DFT results

DFT-r2SCAN predicts that FeNiGe [F-43m] has a largest site-resolved magnetic moment of 3.27 μB, a saturation magnetization of 1.07 T, an absolute DOS spin polarization at EF of 4 % and a ferromagnetic stabilization energy relative to the lowest competing magnetic order of 34 meV per magnetic atom.
DFT-r2SCAN predicts that cubic Ti₆PbBi [Pm-3, no. 200] has a largest site-resolved magnetic moment of 0.70 μB, a saturation magnetization of 0.46 T, an absolute DOS spin polarization at EF of 35 % and a ferromagnetic stabilization energy relative to the lowest competing magnetic order of 14 meV per magnetic atom.
DFT-r2SCAN gives rhombohedral LiFeCrOsO₆ [R3, no. 146] a largest site-resolved magnetic moment of 3.79 μB, a saturation magnetization of 0.58 T and a ferromagnetic stabilization energy relative to the lowest competing magnetic order of 3 meV per magnetic atom.
DFT-r2SCAN gives CuMn2F6 [P21/c] a largest site-resolved magnetic moment of 4.08 μB, a saturation magnetization of 0.00 T and a ferromagnetic stabilization energy relative to the lowest competing magnetic order of -2.1 meV per magnetic atom.